rev-vdW-DF2 run on VMo4 in C2/m, (010) surface, 8.7 Å film finished: work function = 4.93 eV
HSE06 run on FeLaSi3 in I4mm, (100) face, t_film = 6.2 Å (remark: doubtful: the cells may be in different spin or electronic states, so their differences needn't come from the stated change) finished: work function = 3.79 eV
HSE06+D3(BJ) run on ScIBr in P21/m, sheet, 2-layer slab finished: work function = 3.17 eV
PBEsol run on NbPd2Al3 in P4/mmm, (101) surface, 8.5 Å film finished: work function = 4.45 eV
LDA run on AgMgSr, (100) film, roughly 8 angstroms thick, using the ordered phase's crystallographic axes, outermost silver atoms replaced by platinum finished: work function = 3.52 eV
PBEsol run on K2BF6 in Cm, (010) surface, 5.2 Å film finished: work function = 6.81 eV
GAM run on Pd2Sc3Mg, (110) film, around 12 angstroms thick, outermost magnesium swapped out for cadmium finished: work function = 3.44 eV
r2SCAN+D3(BJ)-ATM run on SnAg6Sr2 in P-3m1, (11-20) face, t_film = 11.9 Å finished: work function = 3.67 eV
r2SCAN run on Fe3CoNi3 in R3m, (11-20) surface, 3.7 Å film finished: work function = 4.00 eV
LDA run on WCr in Pm-3m, (110) surface, 10.6 Å film finished: work function = 5.04 eV
PBEsol run on FeLa2Ge4 in Amm2, (110) face, t_film = 7.6 Å (remark: doubtful) finished: work function = 3.47 eV
HSE06 run on Ag5Pt6 in C2/m, (100) face, t_film = 14.7 Å finished: work function = 5.27 eV